Simulation summary

ordered In₀.₅Ga₀.₃₇₅Al₀.₁₂₅N (No. 8) by GGA-PBEsol → lattice constant a 12.34 Å, lattice constant b 3.335 Å, lattice constant c 11.63 Å
CsAuO (No. 139), F_{O} center, 8.33% F doping by r²SCAN → lattice constant a 10.29 Å, lattice constant c 6.185 Å, mean distance from the doped site to its 2 nearest neighbours 2.719 Å, change in volume per atom 1.014 %